A sheet of BiSb3Te6 was studied in PBE, where its ionization energy equals 4.51 eV.